First-principles data

F-terminated α-cristobalite SiO2(101) (4.9 F nm⁻²), etch step (*O)3SiF + HF(g) + H2O(g) → (*O)2SiF2 + *OH + H2O(g) (HF breaking the Si-O back bond, with H2O as the proton's relay), lateral cell size: 1.63 nm² by HSE06-D3(BJ)//r²SCAN+rVV10 (remark: r2SCAN+rVV10 missed its lab check on barriers; a lower path may exist) => activation energy from the adsorbed state 1.01 eV, energy of the transition state with respect to the infinitely separated reactants 0.19 eV, E_a,rev (from adsorbed products) 0.58 eV
bare TiN(100) surface, reaction SiMe3(NMe2) → C5H14NSi* + H* (by C-H scission, with the H going to the surface's N; SiMe3(NMe2) = (dimethylamino)trimethylsilane), 1.16 nm² periodic slab model by RPBE//r²SCAN+rVV10 (remark: r2SCAN+rVV10 missed its lab check on barriers) => activation barrier from the adsorbed state 1.24 eV, energy of the transition state with respect to the separated reactants 1.91 eV
β-Si3N4(0001) terminated with 6.0 NH2 and 6.0 NH groups per nm², reaction N-H* + Ti(NMe2)4 → N-Ti(NMe2)3* + HNMe2 (first ligand exchange), 1.50 nm² simulation cell by r²SCAN+rVV10 (remark: this method missed its lab check on barriers) => activation energy from the adsorbed state 1.20 eV, E_TS − E(separated reactants) 0.33 eV, E_a,rev (from adsorbed products) 0.46 eV
Si(001)-(2×1):H surface with SB steps of the nonrebonded type, bare only at the reaction site, reaction SiHCl3(g) → SiHCl2* + Cl* (dissociative adsorption) at two neighbouring atoms of a step's edge (bare Si and bare Si), 4.73 nm² simulation cell by rev-vdW-DF2//r²SCAN+rVV10 (remark: r2SCAN+rVV10 missed its lab check on barriers; a higher saddle may lie on the way; a spin crossing wasn't calculated) => activation energy from the adsorbed state 0.36 eV, E_TS − E(separated reactants) -0.03 eV, activation energy for the back reaction 2.36 eV, overall activation energy, largest rise from any state to a later one 0.36 eV
stepped 4H-SiC(000-1) surface with bilayer steps, H-terminated except at the reaction site, reaction SiHCl3(g) → SiCl3* + H* (dissociative adsorption) at two neighbouring atoms of a step's edge (bare Si and bare Si), 2.62 nm² simulation cell by HSE06-D3(BJ)//r²SCAN+rVV10 (remark: r2SCAN+rVV10 missed its lab check on barriers; a barrierless path may exist; a spin crossing wasn't calculated; a structure isn't fully relaxed; its electronic state is in doubt) => activation energy from the adsorbed state 0.02 eV, E_TS − E(separated reactants) -0.58 eV, activation energy for the back reaction 2.91 eV, overall activation energy, largest rise from any state to a later one 0.02 eV
bare Cu(111), reaction Si(nBu)(OH)3 → Si(nBu)(OH)2* + OH* (Si(nBu)(OH)3 = butyltrihydroxysilane), 0.88 nm² cell by RPBE//r²SCAN+rVV10 (remark: r2SCAN+rVV10 missed its lab check on barriers; crowded by its periodic images) => activation barrier from the adsorbed state 1.70 eV
adsorbate-free Ru(0001), reaction F* + SiF3* → SiF4 (ligand's removal by a reducing agent's fragment; following SiF4 → SiF3* + F*; the grafted Si is bonded to three Ru of the surface), 1.01 nm² simulation cell by r²SCAN+rVV10 (remark: not checked against measurements) => ΔE‡ 0.32 eV, E_a,rev (from adsorbed products) 0.12 eV
chlorine-covered silicon (001) 2×1 surface, reaction SiCl2(g) + Cl* → SiCl3* (insertion in a surface bond) at a surface Ge atom next to Ge, 2.36 nm² simulation cell by HSE06-D3(BJ)//r²SCAN+rVV10 (remark: not checked against measurements) => activation energy from the adsorbed state 0.20 eV, E_TS − E(separated reactants) -0.21 eV, activation energy for the back reaction 1.90 eV, overall activation energy, largest rise from any state to a later one 0.20 eV
H-terminated Si0.75Ge0.25(001)-(2×1) apart from the reaction site, reaction Cl* + H* → HCl(g) (recombinative desorption) at the two atoms of one dimer (Si-Cl and Si-H), 2.41 nm² simulation cell by HSE06-D3(BJ)//r²SCAN+rVV10 (remark: r2SCAN+rVV10 missed its lab check on barriers; no saddle was found; one random arrangement of the alloy) => ΔE‡ 2.98 eV
Cu2O(100) slab with 5.6 bridge-bonded OH per nm² (native Cu oxide model), reaction O-H* + HfI4 → O-HfI3* + HI, 1.43 nm² periodic slab model by HSE06-D3(BJ)//r²SCAN+rVV10 (remark: r2SCAN+rVV10 missed its lab check on barriers; includes a rearrangement of the surface) => activation barrier from the adsorbed state 1.32 eV
NH2/NH3-terminated AlN(0001), with NH2 on 3/4 and NH3 on 1/4 of the topmost Al atoms, reaction N-H* + Hf(OtBu)4 → N-Hf(OtBu)3* + tBuOH (Hf(OtBu)4 = tetrakis(tert-butoxo)hafnium), 1.00 nm² periodic slab model by r²SCAN+rVV10 (remark: this method missed its lab check on barriers; crowded by its periodic images; the polar slab has an unscreened field) => activation barrier from the adsorbed state 1.10 eV, energy of the transition state with respect to the separated reactants -0.03 eV
hydroxylated monoclinic HfO2(-111), with 2.3 terminal OH and 2.3 bridging OH per nm², reaction O-H* + O-Hf(NEt2)3* → (O)2Hf(NEt2)2* + HNEt2 (later ligand exchange; following O-H* + Hf(NEt2)4 → O-Hf(NEt2)3* + HNEt2; the grafted Hf is bonded to two O of the surface), 1.31 nm² cell by r²SCAN+rVV10 (remark: this method missed its lab check on barriers; a higher saddle may lie on the way) => ΔE‡ 0.71 eV, E_a,rev (from adsorbed products) 0.43 eV, ΔE‡_overall, largest rise from any state to a subsequent one, desorption step included 1.22 eV
amorphous Al2O3 with 7.2 OH per nm², reaction HfCp(OMe)3 → Hf(C5H5)(OMe)2* + OMe* (HfCp(OMe)3 = (cyclopentadienyl)trimethoxohafnium), 1.11 nm² cell by HSE06-D3(BJ)//r²SCAN+rVV10 (remark: r2SCAN+rVV10 missed its lab check on barriers; a lower path may exist; crowded by its periodic images; one patch of a glass that a learned potential made; the slab has a lower form) => activation barrier from the adsorbed state 0.59 eV, energy of the transition state with respect to the separated reactants -1.38 eV
H/GaN(0001) (adsorbed H outside the reacting site, 1 Si atom in the nearest like top-layer site not bonded to it), reaction NH3(g) + CH3* → NH2* + CH4(g) (exchange with a surface group; the molecule's H atom bonds to the surface group's C atom, and the rest of the molecule stays on the surface) at a surface Ga atom, H on 3 of every 4 surface atoms, including a neighbouring Ga, 1.05 nm² slab cell by ωB97M-V//r²SCAN+rVV10 (remark: not checked against measurements) => activation energy from the adsorbed state 1.66 eV, E_TS − E(separated reactants) -0.31 eV, E_a,rev (from adsorbed products) 0.35 eV
β-ZrF4(100) plus one ZrF4 formula unit, ligand transfer F* + Al(CH3)3 → CH3* + AlF(CH3)2, which hands CH3 to the added Zr atom (originally bonded to 6 F), in-plane supercell area: 1.54 nm2 by ωB97M-V//r²SCAN+rVV10 (remark: r2SCAN+rVV10 missed its lab check on barriers; a lower path may exist) => activation energy from the adsorbed state 0.54 eV, E_TS − E_separated reactants -0.72 eV, reverse activation barrier relative to the adsorbed products 0.86 eV
Cl/Ge(110), reaction P(SiH3)3(g) + Cl* → P(SiH3)2* + SiH3Cl(g) (exchange with a surface group; the two bonds swap partners) at a surface Ge atom, 1.36 nm² simulation cell by ωB97M-V//r²SCAN+rVV10 with a CCSD(T) cluster correction (remark: not checked against measurements; includes the strain of a crowded layer) => activation energy from the adsorbed state 2.41 eV, E_TS − E(separated reactants) 1.96 eV, E_a,rev (from adsorbed products) 0.37 eV